First-principles data

With r2SCAN+rVV10, we obtain for CuDy3SiSe7 (P63, no. 173) a mass density of 6.95 g/cc and an E_hull (compound itself excluded from the hull) of -28 meV per atom. As measured, CuDy3SiSe7 (P63) has a density of 6.689 g/cm³ (hexagonal, calculated from X-ray cell).
Calculations on Pd2Ca2Li (Immm, no. 71) with r2SCAN yield a mass density of 4.65 g/cc, an E_hull (compound itself excluded from the hull) of -15 meV per atom, a cohesive energy (E_coh) of 3.39 eV/atom and a Fermi-level density of states of 0.35 per eV per atom.
Calculations on fluorite-type RaF2 with r2SCAN yield a mass density of 6.72 g/cc, an E_hull (compound itself excluded from the hull) of -824 meV per atom and a cohesive energy (E_coh) of 5.15 eV/atom. Measurements on it find a density of 6.7 g/cm³ (cubic, 298 K).
With r2SCAN+rVV10, we obtain for MnSiP2 (I-42d) a mass density of 3.10 g/cc, an E_hull (compound itself excluded from the hull) of 2 meV per atom and a cohesive energy (E_coh) of 4.22 eV/atom.
With r2SCAN, we obtain for Lu5NiPb3 (P63/mcm) a mass density of 11.48 g/cc, an E_hull (compound itself excluded from the hull) of 12 meV per atom, a cohesive energy (E_coh) of 4.42 eV/atom and a Fermi-level density of states of 0.65 per eV per atom.
Calculations on La2TeI2 (R-3m, no. 166) with r2SCAN+rVV10 yield a mass density of 5.67 g/cc, an E_hull (compound itself excluded from the hull) of -5 meV per atom, a cohesive energy (E_coh) of 4.51 eV/atom and a Fermi-level density of states of 0.50 per eV per atom.
Calculations on KSrCO3F (P-6m2, no. 187) with r2SCAN yield a mass density of 3.04 g/cc, an E_hull (compound itself excluded from the hull) of 8 meV per atom and a cohesive energy (E_coh) of 5.41 eV/atom.
With PBEsol, we obtain for RuScSb (I4/mmm, no. 139) a mass density of 7.66 g/cc and a Fermi-level density of states of 0.58 per eV per atom.
Calculations on ScHgCsSe3 (Cmcm, no. 63) with r2SCAN yield a mass density of 5.68 g/cc, an E_hull (compound itself excluded from the hull) of 37 meV per atom and a cohesive energy (E_coh) of 3.44 eV/atom.
With r2SCAN, we obtain for Cu3PSe3S (Pmn21, no. 31) a mass density of 5.21 g/cc, an E_hull (compound itself excluded from the hull) of -2 meV per atom and a cohesive energy (E_coh) of 3.45 eV/atom.
With r2SCAN, we obtain for Ga8Ni7 (Pm-3m, no. 221) a mass density of 8.59 g/cc, an E_hull (compound itself excluded from the hull) of 57 meV per atom, a cohesive energy (E_coh) of 4.04 eV/atom and a Fermi-level density of states of 0.41 per eV per atom.
Calculations on GaAlTeO6 (P312) with r2SCAN yield a mass density of 5.93 g/cc, an E_hull (compound itself excluded from the hull) of 95 meV per atom and a cohesive energy (E_coh) of 4.79 eV/atom.
Calculations on Cs2SiAs2 (Ibam, no. 72) with r2SCAN+rVV10 yield a mass density of 4.22 g/cc, an E_hull (compound itself excluded from the hull) of -111 meV per atom and a cohesive energy (E_coh) of 3.12 eV/atom.
With r2SCAN, we obtain for Zr3Sc7Si6 (P-62m, no. 189) a mass density of 4.06 g/cc, an E_hull (compound itself excluded from the hull) of 9 meV per atom, a cohesive energy (E_coh) of 5.40 eV/atom and a Fermi-level density of states of 0.45 per eV per atom.
Calculations on Sc4TbS5 (I4/m, no. 87) with r2SCAN yield a mass density of 4.49 g/cc, an E_hull (compound itself excluded from the hull) of 33 meV per atom and a Fermi-level density of states of 0.48 per eV per atom.
With PBE, we obtain for Sn2TeS (Pmn21, no. 31) a mass density of 5.52 g/cc, an E_hull (compound itself excluded from the hull) of 43 meV per atom and a cohesive energy (E_coh) of 3.28 eV/atom.